[r2SCAN+D3(BJ)] InSc₅YN₇ (Cm), neutral scandium vacancy (V_Sc) (site 4 of 5), 28-atom host supercell (remark: doubtful: the moment doesn't fit the electron count, so bands are partly filled on this k-mesh): net spin magnetisation per cell = 2.148 Bohr magnetons, maximum atom-resolved spin moment = 0.462 Bohr magnetons
[DFT-PBEsol] VCa₂O₃ (C2/m), substitutional zirconium impurity at the vanadium site (Zr_V), substituted fraction x = 1/8 (remark: doubtful: the moment doesn't fit the electron count, so bands are partly filled on this k-mesh): net spin magnetisation per cell = 1.378 Bohr magnetons, maximum atom-resolved spin moment = 2.071 Bohr magnetons
[vdW-DF] SnCd₃Se₄ (I4̄2m), substitutional lithium impurity at the tin site (Li_Sn), substituted fraction x = 1/4 (remark: doubtful): net spin magnetisation per cell = 0.000 Bohr magnetons, maximum atom-resolved spin moment = 0.000 Bohr magnetons
[mBJ] Al₂ScN₃ (I4̄m2), substitutional silicon impurity at the aluminum site (Si_Al), substituted fraction x = 1/10 (remark: doubtful): net spin magnetisation per cell = 0.468 Bohr magnetons, maximum atom-resolved spin moment = 0.055 Bohr magnetons